Compound, Space group, Theory, Remark, Theoretical bandgap energy [eV]
CeNdN2, R-3m, HSE, 4f levels left out, 0.00
C₂H₁₃NO₁₂Se₂U, P1̄, r2SCAN+rVV10, -, 2.94
In₃BiSe, P2₁/m, r2SCAN+rVV10, -, 0.00
NdAu2Al2, P4/nmm, r²SCAN, 4f levels left out, 0.00
Tl₃I₂Br, Immm, HSE, -, 2.58
Pr₂ZnPdO₆, P2₁/c, r²SCAN, 4f levels left out, 1.73
CsCeSn₂Br₈, P1̄, HSE, -, 3.70
Sn3PS4F3, R3, HSE, -, 3.17
Li₂PrCoH₈, P3̄m1, HSE, 4f levels left out, 2.15
Rb₃LaPm₂S₆, C2/m, HSE, 4f levels left out, 3.25
Ti₅Pd₅Pt₂, C2/m, r²SCAN, -, 0.00
Rb₃Ca₂I₂Cl₅, I4/mmm, r2SCAN+rVV10, -, 4.80